{"compound": "low-density non-crystalline InGaZnO₄ (mass density 5.24 g/cm³)", "system": "O atom (bonded to 2 Ga and 1 Zn; to 1 In and 2 Ga without the defect; 2.89 Å from the defect) at interstitial H (charge -1; as a hydroxyl; nearest metals Zn at 2.5 Å, In at 2.5 Å, In at 2.6 Å, Zn at 2.6 Å and In at 3.6 Å)", "method": "LAK on r2SCAN geometries", "remark": "such values missed their lab check; a learned potential made the glass; metals trap two of the electrons, and in HSE06 such forms are almost never as stable as charge +1; includes a lasting rearrangement of the glass", "quadrupole coupling C_Q of ¹⁷O [MHz]": 4.96}
{"compound": "amorphous InGaO_x (In/Ga = 1/1)", "system": "O atom (bonded to 1 In and 2 Ga; 3.72 Å from the defect) at interstitial H (charge -1; as a hydroxyl; nearest metals Ga at 2.5 Å, In at 2.6 Å, Ga at 2.8 Å, In at 3.2 Å and In at 3.3 Å)", "method": "r²SCAN", "remark": "such values missed their lab check; a learned potential made the glass; metals trap two of the electrons, and in HSE06 such forms are almost never as stable as charge +1", "quadrupole coupling C_Q of ¹⁷O [MHz]": 5.85, "field-gradient asymmetry η": 0.50}